Calculated properties

| Compound | Symmetry | System | Theory | Remark | Result |
|---|---|---|---|---|---|
| GaAlNP | P3m1 | uniaxial strain ∥ [0001]: +4.5%, transverse dimensions constant | r²SCAN | - | average nearest-neighbor distance ⟨dNN⟩ 2.067 Å; minimum first-shell distance around P 2.291 Å; d_max from P to its first coordination shell 2.428 Å |
| cesium sodium indium iodide (Cs2NaInI4) | P2/m | (001) in-plane biaxial strain of +2% | GGA-PBEsol | without LO-TO splitting | highest-frequency Γ mode without LO–TO splitting 105 cm⁻¹ |
| Ti-Nb compound TiNb5 | C2/m | - | r²SCAN | - | density of states within about 0.2 eV of the Fermi energy 1.463 states/eV per atom |
| Nb-Ta-Mo compound Nb3Ta2Mo4 | P-3m1 | - | GGA-PBEsol | without LO-TO splitting | highest-frequency Γ mode without LO–TO splitting 247 cm⁻¹ |
| AgSbS | C2/m | under 4.5 GPa | r²SCAN | without LO-TO splitting | highest-frequency Γ mode without LO–TO splitting 301 cm⁻¹ |
| Na2YSbTe4 | P2/m | - | r²SCAN | - | mean bond length between the Y site and its 6 nearest neighbours 3.096 Å |
| TaPt2S3Se3 | P3m1 | uniaxial strain ∥ [1-100]: -2.4%, transverse dimensions constant | rVV10 | - | lowest optical phonon frequency at Γ (imaginary shown as negative) 22.97 cm⁻¹ |
| ordered HgS0.5Se0.5 | I-42d | cell parameters taken from Cd2SSe | GGA-PBEsol | - | theoretical band gap Eg 0.00 eV |
| Be2GePbP4 | I-4 | - | r²SCAN | - | cell volume per atom 19.1 Å³ per atom |
| Pb2CGe | R3m | - | GGA-PBEsol | - | density of states within about 0.2 eV of the Fermi energy 0.231 states/eV per atom; Voigt–Reuss–Hill shear modulus 21.49 GPa; Hill Young's modulus EH 57.15 GPa; elastic modulus C11 83.58 GPa; elastic modulus C12 39.09 GPa; elastic modulus C13 40.59 GPa |
| titanium niobium molybdenum silicide (TiNbMoSi6) | P2 | - | GGA-PBEsol | - | electron-phonon resistivity at 300 K 30.2 μΩ-cm |
| CsIrTe2 | P63/mmc | - | optB88-vdW | - | lowest optical phonon frequency at Γ (imaginary shown as negative) 26.15 cm⁻¹ |
| nickel gold fluoride (NiAu2F8) | C2/m | - | r2SCAN+rVV10 | - | formation enthalpy -1.48 eV per atom |
| potassium gold hydride (K2AuH) | R-3m | - | GGA-PBEsol | doubtful: two programs disagree under PBEsol | birefringence Δn (ne − no) -0.213 |
| EuCo2P2 | I4/mmm | - | PBEsol+SOC | - | net spin moment 1.57 μB per atom |
| Al3P2As | I-4m2 | - | DFT-LDA | - | incompressibility 84 GPa |
| dinickel germanide (Ni2Ge) | P63/mmc | (0001) in-plane biaxial strain of +2% | DFT-LDA | - | density of states within about 0.2 eV of the Fermi energy 0.591 states/eV per atom; elastic strain energy 12.52 meV/atom; half-trace of the in-plane stress tensor (compression negative) 8.843 GPa |
| Rh-Sn compound RhSn2 | I4/mcm | - | r²SCAN | - | formation enthalpy -0.36 eV per atom |
| Ba2Se2S | P-1 | - | r²SCAN | doubtful: the cell and its end members may not have kept one structure | ΔH_mix relative to Ba2Se3 (P-1) and Ba2S3 (P-1) 30.40 meV/atom |
| MgGa2O3Se | P1 | - | DFT-LDA | doubtful | reciprocal of the direction-averaged inverse hole effective mass 1.847 mₑ |
| Mo-Pd compound Mo4Pd | Fmmm | - | GGA-PBEsol | - | lowest optical phonon frequency at Γ (imaginary shown as negative) -74.34 cm⁻¹ |
| Ta-Co compound Ta2Co | I4/mcm | (110) in-plane biaxial strain of -2% | EAM (force field) | - | lowest optical phonon frequency at Γ (imaginary shown as negative) 58.72 cm⁻¹ |
| calcium zinc oxysulfide (CaZnOS) | P63mc | uniaxial strain ∥ [11-20]: +1.5%, transverse dimensions constant | r2SCAN+D3(BJ) | without LO-TO splitting | highest-frequency Γ mode without LO–TO splitting 621 cm⁻¹ |
| cesium lithium sulfide (CsLiS) | P-6m2 | - | DFT-LDA | - | formation enthalpy -1.27 eV per atom |